First-principles data

| formula | space group | system | theory | remark | result |
|---|---|---|---|---|---|
| MgSeO3 | Pnma, orthorhombic | native Mg interstitial (Mg(i)) | r2SCAN with HSE06 band edges | further charges may be stable | zero-phonon line for hole capture in charge state +1 2.87 eV; structural relaxation energy after a defect of charge +1 captures a hole 2.08 eV; ⟨ħω⟩ (h⁺ capture, initial q = +1) 35 meV; Huang–Rhys factor S (lower bound, hole capture, q = +1) 60.3; classical barrier height E_b for nonradiative h⁺ capture at q = +1 0.07 eV |
| NaBS2 | R-3c | F on S's site, site 18e at 0.24 0 0.25 | r2SCAN with HSE06 band edges | - | zero-phonon line for hole capture in charge state 0 2.52 eV; structural relaxation energy after a defect of charge 0 captures a hole 1.35 eV; ⟨ħω⟩ (h⁺ capture, initial q = 0) 61 meV; classical barrier height E_b for nonradiative h⁺ capture at q = 0 0.25 eV; emission peak energy for radiative hole capture in charge state 0 1.16 eV; FWHM at room temperature of the luminescence from hole capture by a centre of charge 0 0.74 eV |
| Ge5Si11 | Cm, monoclinic | substitutional N on the Ge site (NGe), Wyckoff site 2a, x = 0.53, y = 0, z = 0.61 | r2SCAN with HSE06 band edges | - | zero-phonon line for hole capture in charge state -1 0.72 eV; structural relaxation energy after a defect of charge -1 captures a hole 0.24 eV; ⟨ħω⟩ (h⁺ capture, initial q = -1) 33 meV; Huang–Rhys factor S (lower bound, hole capture, q = -1) 7.1; classical barrier height E_b for nonradiative h⁺ capture at q = -1 0.24 eV; emission peak energy for radiative hole capture in charge state -1 0.48 eV |
| Au3NbTe4 | P-43m, cubic | native Te interstitial (Te(i)) | r2SCAN+rVV10 with HSE06 band edges | - | zero-phonon line for hole capture in charge state -1 0.89 eV; structural relaxation energy after a defect of charge -1 captures a hole 0.07 eV; emission peak energy for radiative hole capture in charge state -1 0.82 eV; FWHM at room temperature of the luminescence from hole capture by a centre of charge -1 0.14 eV |